Compound, Symmetry, Method, Remark, Result
BiTeO4, C2, r²SCAN, signs depend on the cell's orientation, r61 (ionic) -8.70 pm/V; r22 (ionic) -5.24 pm/V; r32 (ionic) -3.27 pm/V; r12 (ionic) -2.52 pm/V; r41 (ionic) 2.49 pm/V; r43 (ionic) -1.64 pm/V
Mg2ZnTeO6, R3, r²SCAN, signs depend on the cell's orientation, r33 (ionic) 3.06 pm/V; r13 (ionic) 0.73 pm/V; r11 (ionic) -0.28 pm/V; r51 (ionic) 0.38 pm/V; r41 (ionic) 0.31 pm/V; r22 (ionic) 0.14 pm/V
I2O6Zn, P21, r²SCAN, signs depend on the cell's orientation, r22 (ionic) -5.45 pm/V; r43 (ionic) -3.96 pm/V; r61 (ionic) -3.56 pm/V; r32 (ionic) -3.31 pm/V; r12 (ionic) -2.54 pm/V; r63 (ionic) -0.61 pm/V
AlPS4, I222, r2SCAN and r2SCAN+rVV10, signs depend on the cell's orientation, r41 (ionic) 0.00 pm/V; r52 (ionic) 0.10 pm/V; r63 (ionic) 0.20 pm/V
CaLaNS, R3m, r²SCAN, signs depend on the cell's orientation, r22 (ionic) -2.14 pm/V; r33 (ionic) -3.10 pm/V; r13 (ionic) -1.75 pm/V; r51 (ionic) -1.10 pm/V
ordered Sr0.5Ca0.5Te0.5Se0.5, R3m, r2SCAN and r2SCAN+rVV10, signs depend on the cell's orientation, r33 (ionic) 0.38 pm/V; r13 (ionic) 0.13 pm/V; r22 (ionic) 0.06 pm/V; r51 (ionic) 0.08 pm/V
AlBiO3, Pmc21, r²SCAN, signs depend on the cell's orientation, r51 (ionic) 9.84 pm/V; r33 (ionic) 7.46 pm/V; r42 (ionic) 4.55 pm/V; r23 (ionic) 3.49 pm/V; r13 (ionic) 2.72 pm/V
Bi4Ni4Zr3, I-42m, r²SCAN, signs depend on the cell's orientation, r41 (ionic) -0.50 pm/V; r63 (ionic) -0.55 pm/V
ordered Mg0.2Cd0.8Te, R3m, r2SCAN and r2SCAN+rVV10, signs depend on the cell's orientation, r33 (ionic) 0.47 pm/V; r22 (ionic) -0.51 pm/V; r13 (ionic) -0.46 pm/V; r51 (ionic) -0.37 pm/V
In2Se3, I41md, r2SCAN and r2SCAN+rVV10, signs depend on the cell's orientation, r33 (ionic) -0.57 pm/V; r51 (ionic) -1.12 pm/V; r13 (ionic) 0.03 pm/V
ordered Mg0.75Zn0.25Se, P-43m, r2SCAN and r2SCAN+rVV10, signs depend on the cell's orientation, r41 (ionic) 0.37 pm/V
Ag3VS4, P-43m, r2SCAN and r2SCAN+rVV10, signs depend on the cell's orientation, r41 (ionic) -0.08 pm/V
CaP2SrZn, Cmc21, r²SCAN, signs depend on the cell's orientation, r23 (ionic) -2.36 pm/V; r42 (ionic) -1.59 pm/V; r51 (ionic) -0.25 pm/V; r33 (ionic) -0.63 pm/V; r13 (ionic) 0.69 pm/V
Ga6La4O15, Ima2, r²SCAN, signs depend on the cell's orientation, r42 (ionic) -2.02 pm/V; r51 (ionic) 0.98 pm/V; r13 (ionic) -0.49 pm/V; r23 (ionic) -0.34 pm/V; r33 (ionic) -0.13 pm/V
ordered Mg0.8Cd0.2Se, P3m1, r2SCAN and r2SCAN+rVV10, signs depend on the cell's orientation, r22 (ionic) 0.31 pm/V; r13 (ionic) 0.06 pm/V; r51 (ionic) 0.12 pm/V; r33 (ionic) -1.05 pm/V
P5Sb, Cm, r2SCAN and r2SCAN+rVV10, signs depend on the cell's orientation, r33 (ionic) -2.60 pm/V; r31 (ionic) -4.73 pm/V; r11 (ionic) -1.25 pm/V; r53 (ionic) -0.13 pm/V; r51 (ionic) 0.13 pm/V; r13 (ionic) -0.22 pm/V